* L12 PtAu3: SevenNet-l3i5 (machine-learned potential) E_form 0.04 eV atom⁻¹
* platinum nickel silicide PtNiSi in No. 119: AM05 (remark: doubtful: it includes the strain energy of another functional's geometry) E_form -0.61 eV atom⁻¹
* GaCCl in P-3m1: optB88-vdW (remark: doubtful: it includes the strain energy of another functional's geometry) E_form -0.24 eV atom⁻¹
* K2WBr3Cl3 in No. 42: SevenNet-l3i5 (machine-learned potential) E_form -1.27 eV atom⁻¹
* titanium niobium nitride Ti3NbN4 in No. 166: WC (remark: doubtful: it includes the strain energy of another functional's geometry) E_form -1.96 eV atom⁻¹
* Re2SbS2 in No. 11: SCAN (remark: doubtful: it includes the strain energy of another functional's geometry) E_form -0.09 eV atom⁻¹
* ordered Nb0.5Ta0.5TiO4 in No. 12: DFT (LDA) (remark: doubtful: it includes the strain energy of another functional's geometry) E_form -3.20 eV atom⁻¹
* SnSiGeN4 in No. 11: WC (remark: doubtful: it includes the strain energy of another functional's geometry) E_form -0.29 eV atom⁻¹
* titanium nitride TiN: DFT-PBEsol (remark: doubtful: it includes the strain energy of another functional's geometry) E_form -1.95 eV atom⁻¹; vs experiment: formation enthalpy = -338 kJ/mol (rock-salt (B1), 293 K)
* indium aluminum arsenide InAl5As6 in No. 164: DFT (LDA) E_form -0.23 eV atom⁻¹
* yttrium niobium oxide Y3NbO7 in No. 63: DFT-PBEsol (remark: doubtful: it includes the strain energy of another functional's geometry) E_form -3.42 eV atom⁻¹
* lithium silver bismuth antimonide Li8Ag4Bi3Sb in No. 215: AM05 (remark: doubtful: it includes the strain energy of another functional's geometry) E_form -0.37 eV atom⁻¹